{"compound": "HfS2", "space_group": "Pa-3, #205", "observed": "HfS2 (hexagonal, P-3m1): density = 6 g/cm³", "method": "DFT-PBE", "mass per unit volume [g/cm3]": 6.484, "average nearest-neighbour interatomic distance [Å]": 2.572, "lattice constant a [Å]": 6.287, "average of the 6 shortest interatomic distances from the Hf site [Å]": 2.572}
{"compound": "LuYZrTa", "space_group": "Pmm2, #25", "system": "-1.5% biaxial strain in the (001) plane", "method": "DFT-r2SCAN", "longest Y–neighbour distance in the first coordination sphere [Å]": 3.497, "strain component in the direction normal to (001) [%]": 1.474}
{"compound": "ordered HfS1.75Se0.25", "space_group": "R3m, #160", "method": "mBJ", "calculated energy band gap [eV]": 1.39}
{"compound": "K3GdAs2S8", "space_group": "C2/c, #15", "method": "PBE+U", "enthalpy of formation [eV per atom]": -1.19}
{"compound": "zinc-blende GaBi", "method": "PET-OMAD-S (machine-learned potential)", "cell volume per atom [Å^3/atom]": 31.6}
{"compound": "VSSe", "system": "two-dimensional (2D) nanosheet", "method": "DFT-PBE", "magnetic moment [μ_B/atom]": 0.19}
{"compound": "ordered Hf0.5Zr0.5O2", "space_group": "Pc, #7", "system": "+1.5% biaxial strain in the (100) plane, other dimensions held", "method": "DFT-PBE", "reciprocal of the direction-averaged inverse hole effective mass [m₀]": 2.041, "strain energy per atom [meV per atom]": 5.974, "mean in-plane normal stress in the tension-positive convention [GPa]": 5.576}
{"compound": "K2AgLuCl6", "space_group": "Fm-3m, #225", "system": "at 2 GPa", "method": "PBE+D3(BJ)", "cell volume per atom [Å^3/atom]": 26.8}